Calculated properties

At the HSE06 ΔSCF on r²SCAN+rVV10 geometries level, a surface O atom (bonded to 2 Hf, and to Cu of the adsorbate; 0.7 Å below the adsorbate-free surface's top heavy atom) beside the adsorbed product of the step O-H* + Cu(hfac)(vtms) → O-Cu(vtms)* + Hhfac (vtms = vinyltrimethylsilane) on surface-hydroxylated m-HfO2(-111) (2.3 OH_t and 2.3 OH_br per nm²) (coverage 0.76 per nm²) (remark: its lab check passed, but had no case like this; the product may have lower forms; less sure, as electrons probably drifted into a level that the hole pulls down) shows a BE(O 1s) relative to E_vac of the surface prior to adsorption (single-line experimental calibration) of 534.81 eV and an O 1s binding energy shift relative to the substrate peak of -0.39 eV.